ωB97M-V/SMD//B3LYP-D4 with no outer waters run on aqueous [AsO(C6H4O2)(OH)]²⁻, trigonal pyramidal, singlet, ligand bound by 1 phenolic O; ligand, in any protonation state: catecholate finished: HOMO energy level (E_HOMO) = -7.123 eV, ε_LUMO (orbital may be diffuse) = 1.327 eV, continuum solvation energy = -834.8 kJ mol⁻¹, total dipole moment (COM origin) = 7.29 D
ωB97M-V/SMD//B3LYP-D4 with no outer waters run on aqueous species Pt(C2H8N2)(OH)(H2O)⁺, square planar, singlet, ligand bound by 2 amine N; ligand, in any protonation state: ethylenediamine finished: HOMO energy level (E_HOMO) = -9.067 eV, ε_LUMO (orbital may be diffuse) = 0.680 eV, continuum solvation energy = -316.9 kJ mol⁻¹, total dipole moment (COM origin) = 9.81 D
ωB97M-V/SMD//B3LYP-D4 with no outer waters run on Bi(C2H7O7P2)(H2O)7²⁺ (aq), dodecahedral, singlet, ligand bound by 1 phosphoryl O, protonated at alcohol O and phosphoryl O ×3; ligand, in any protonation state: 1-hydroxyethane-1,1-diphosphonate finished: HOMO energy level (E_HOMO) = -10.402 eV, ε_LUMO (orbital may be diffuse) = 0.481 eV, continuum solvation energy = -896.6 kJ mol⁻¹, total dipole moment (COM origin) = 13.77 D
ωB97M-V/SMD//B3LYP-D4 with no outer waters run on Ag(SO4)2³⁻ ion in water solution, linear, singlet, ligand bound by 2 sulfuryl O; ligand, in any protonation state: sulfate finished: HOMO energy level (E_HOMO) = -9.050 eV, ε_LUMO (orbital may be diffuse) = 0.764 eV, continuum solvation energy = -1606.2 kJ mol⁻¹, total dipole moment (COM origin) = 9.45 D
ωB97M-V/SMD//B3LYP-D4 with no outer waters run on monoanion [Ge(C2H2O3)(OH)3]⁻ in water solution, trigonal bipyramidal, singlet, ligand bound by 1 alcohol O and 1 carboxyl O; ligand, in any protonation state: glycolate finished: HOMO energy level (E_HOMO) = -9.985 eV, ε_LUMO (orbital may be diffuse) = 0.751 eV, continuum solvation energy = -270.0 kJ mol⁻¹, total dipole moment (COM origin) = 4.61 D